Computed values

crystal	case	functional	remark	q for all E$_{F}$ within the Si band gap [e]
O dangling bond (backed by one Si) with Cl in place of the O near the interface of SiO2 on Si(110)	within non-crystalline SiO$_{2}$, 5.8 Å from interface no. 1	HISS	one site in one model; shallow levels aren't counted	0.00